Simulation summary

Within PBE0-D3(BJ)//ωB97X-D3(BJ), the product complex in the RuOF3 + CH3F abstraction channel of the gas-phase RuOF4 + CH3 reaction (doublet spin state) (remark: not checked against measurements) is found to have a ΔH(298 K) relative to separated reactants of -225.7 kJ mol⁻¹.
Within PBE0-D3(BJ)//ωB97X-D3(BJ), the PtF5···HF product complex formed by gas-phase abstraction from PtF6 by atomic hydrogen (doublet spin state) (remark: not checked against measurements; strong spin-orbit coupling is left out) is found to have a ΔH(298 K) relative to separated reactants of -438.3 kJ mol⁻¹.
Within r²SCAN-D4//ωB97X-D3(BJ), the product complex of the gas-phase ligand exchange Cu(acac)2 + SiH2Cl2 → Cu(acac)Cl + SiH2ClOC(CH3)(CHC(CH3)(O)) (doublet; acac: acetylacetonate) (remark: not checked against measurements) is found to have a ΔH(298 K) relative to separated reactants of -24.3 kJ mol⁻¹.
the product complex of the gas-phase ligand exchange ZnCl2 + Zn(C2H5)2 → Zn(C2H5)Cl + Zn(C2H5)Cl (singlet) was studied in ωB97M-V//ωB97X-D3(BJ) (remark: not checked against measurements), where its ΔH(298 K) relative to separated reactants equals -116.2 kJ mol⁻¹.
an intermediate of the gas-phase silylation RuCp2 + SiH4 → Ru(SiH3)Cp + CpH (singlet, whose only reacting bonds are the old Ru-C and the new Ru-Si) was studied in PW6B95-D3(BJ)//ωB97X-D3(BJ) (remark: not checked against measurements), where its ΔH(298 K) relative to separated reactants equals 115.9 kJ mol⁻¹.
the product complex of the gas-phase protolysis Rh(C2H4)2(acac) + HCl → Rh(C2H4)2Cl + Hacac (singlet; Hacac: acetylacetone (enol), acac: acetylacetonate) was studied in ωB97M-V//ωB97X-D3(BJ) (remark: not checked against measurements), where its ΔH(298 K) relative to separated reactants equals -41.1 kJ mol⁻¹.
the entrance-channel complex of the protolysis RhCl(CO)2(g) + CH3CH(CH3)OH(g) → Rh(CH3CH(CH3)O)(CO)2(g) + HCl(g) (spin singlet) was studied in PW6B95-D3(BJ)//ωB97X-D3(BJ) (remark: not checked against measurements), where its ΔH(298 K) relative to separated reactants equals -119.3 kJ mol⁻¹.
the prereaction complex for gas-phase formation of Nb(OOH)Cl4 and HCl from NbCl5 and H2O2 by protonolysis (spin singlet) was studied in ωB97M-V//ωB97X-D3(BJ) (remark: not checked against measurements), where its ΔH(298 K) relative to separated reactants equals -63.5 kJ mol⁻¹.
Within ωB97M-V//ωB97X-D3(BJ), the reactant complex of the gas-phase reaction Hf(N(CH3)2)4 + Si(OH)(NH2)3 → Hf(OSi(NH2)3)(N(CH3)2)3 + HN(CH3)2 (singlet; second reactant: a molecular model of a silanol on nitride; surface modeled: silicon nitride) (remark: not checked against measurements) is found to have a ΔH(298 K) relative to separated reactants of -66.3 kJ mol⁻¹.
Within r²SCAN-D4//ωB97X-D3(BJ), the product complex of the gas-phase reaction Hf(CH3)2Cp2 + Si(OH)(OSiH3)3 → Hf(CH3)Cp2(OH) + Si(CH3)(OSiH3)3 (singlet; second reactant: a molecular model of a lone silanol; surface modeled: silica) (remark: not checked against measurements) is found to have a ΔH(298 K) relative to separated reactants of -86.1 kJ mol⁻¹.
the pre-abstraction complex for MoF5 + CH3 → MoF4 + CH3F (gas phase) (total spin 1) was studied in PBE0-D3(BJ)//ωB97X-D3(BJ) (remark: not checked against measurements), where its ΔH(298 K) relative to separated reactants equals -29.0 kJ mol⁻¹.
the encounter complex of Ni(CO)3 and NH3 en route to the oxidative-addition product NiH(NH2)(CO)3 in the gas phase (spin singlet) was studied in PBE0-D3(BJ)//ωB97X-D3(BJ) (remark: not checked against measurements), where its ΔH(298 K) relative to separated reactants equals -58.2 kJ mol⁻¹.